BaLaSn2O6 in Fm-3m / DFT-HSE06 / speed of sound (longitudinal, polycrystalline) 5.675 km/s / polycrystalline shear wave velocity 3.195 km/s / elastic-constant Debye temperature TD 434.3 K
Ru7Rh in P-6m2 / vdW-DF2 / volume per atom 14.9 A^3/atom
ordered Cs0.5K0.5InCl3 in R3 / PBEsol+D3 / volume per atom 29.6 A^3/atom
chalcopyrite CdSiAs2 in I-42d, +2% biaxial strain in the (100) plane / DFT-HSE06 / lowest zone-center optical phonon frequency (negative if imaginary) 53.58 cm⁻¹
ordered Hg0.4Cd0.6S0.4Te0.6 in Imm2, on the lattice of Hg2Zn3S2Te3 / DFT-r2SCAN (remark: without LO-TO splitting) / ω_max(Γ) 304 cm⁻¹
YAgAs in P63/mmc / PET-OMAD-S (machine-learned potential) (remark: without LO-TO splitting) / ω_max(Γ) 221 cm⁻¹
AgCu in Pmma / PET-OMAD-S (machine-learned potential) / bulk elastic modulus 133 GPa
CdHgZn2Se4 in Cm, +2% uniaxial strain along [100], other dimensions held / DFT-r2SCAN / lowest zone-center optical phonon frequency (negative if imaginary) 25.50 cm⁻¹
SnGeTe3 in R-3 / r2SCAN+rVV10 / volume per atom 31.3 A^3/atom
Sr2In2O5 in C2/m / DFT-r2SCAN / lattice parameter along the a axis 11.62 Å / cell parameter along the b axis 4.124 Å / unit cell dimension c 6.694 Å / D_calc 6.043 g/cm^3 / average nearest-neighbour interatomic distance 2.223 Å / conventional-cell β 123.8 deg
Rh4Ni in Immm / rVV10 (remark: doubtful: it includes the strain energy of another functional's geometry) / formation energy per atom 0.06 eV atom⁻¹
Ti2PtAu in P4/mmm / DFT-r2SCAN / product of resistivity and electron mean free path in the ab plane 6.392 10⁻¹⁶ Ω m² / ρ0 × λ (∥ c) 7.316 10⁻¹⁶ Ω m²